Calculated properties

Sc4GaCSb (Cmcm, no. 63); r²SCAN; avg. Bader charge (Sc): 1.55 e; avg. Bader charge (Ga): -2.06 e; avg. Bader charge (C): -2.26 e; avg. Bader charge (Sb): -1.90 e
Hf3ZrSb2P2 (P3m1, no. 156); r²SCAN; avg. Bader charge (Hf): 1.63 e; avg. Bader charge (Zr): 1.57 e; avg. Bader charge (Sb): -1.28 e; avg. Bader charge (P): -1.95 e
Pt2AgZn2 (P4/mbm, no. 127); r²SCAN; avg. Bader charge (Pt): -0.71 e; avg. Bader charge (Ag): 0.18 e; avg. Bader charge (Zn): 0.62 e
La2Ni3Cu (Fmmm, no. 69); r²SCAN; avg. Bader charge (La): 1.43 e; avg. Bader charge (Ni): -0.75 e; avg. Bader charge (Cu): -0.62 e
H5As3O10 (P-1); r2SCAN+rVV10; avg. Bader charge (H): 0.66 e; avg. Bader charge (As): 2.89 e; avg. Bader charge (O): -1.20 e
Hg2VO3(PO4) (Cm); r²SCAN; avg. Bader charge (Hg): 1.26 e; avg. Bader charge (V): 2.28 e; avg. Bader charge (P): 3.87 e; avg. Bader charge (O): -1.24 e
Sc2Rh4ZnIn (P4/mmm); r²SCAN; avg. Bader charge (Sc): 1.59 e; avg. Bader charge (Rh): -0.97 e; avg. Bader charge (Zn): 0.27 e; avg. Bader charge (In): 0.43 e
ZnMnCr4S8 (F-43m, no. 216); r²SCAN; avg. Bader charge (Zn): 0.98 e; avg. Bader charge (Mn): 1.24 e; avg. Bader charge (Cr): 1.43 e; avg. Bader charge (S): -0.99 e
Mg2ZrPt (F-43m); r²SCAN; avg. Bader charge (Mg): 1.47 e; avg. Bader charge (Zr): 1.18 e; avg. Bader charge (Pt): -4.12 e
LaZrSe3 (C2/m, no. 12); r2SCAN+rVV10; avg. Bader charge (La): 1.74 e; avg. Bader charge (Zr): 1.83 e; avg. Bader charge (Se): -1.19 e
CuI (P-3m1); r2SCAN+rVV10; avg. Bader charge (Cu): 0.35 e; avg. Bader charge (I): -0.35 e
La2ZnGa7 (P-4m2, no. 115); r²SCAN; avg. Bader charge (La): 1.47 e; avg. Bader charge (Zn): -0.22 e; avg. Bader charge (Ga): -0.39 e
Pt13B2 (P-1, no. 2); r²SCAN; avg. Bader charge (Pt): -0.10 e; avg. Bader charge (B): 0.64 e
Nb2Ru5GaSi2 (P4/mbm); r²SCAN; avg. Bader charge (Nb): 1.30 e; avg. Bader charge (Ru): -0.98 e; avg. Bader charge (Ga): 0.44 e; avg. Bader charge (Si): 0.93 e
BaCu4Sn2 (I4/mcm, no. 140); r²SCAN; avg. Bader charge (Ba): 1.19 e; avg. Bader charge (Cu): -0.19 e; avg. Bader charge (Sn): -0.21 e
Zr9Co7In14 (Fm-3m, no. 225); r²SCAN; avg. Bader charge (Zr): 1.40 e; avg. Bader charge (Co): -1.17 e; avg. Bader charge (In): -0.32 e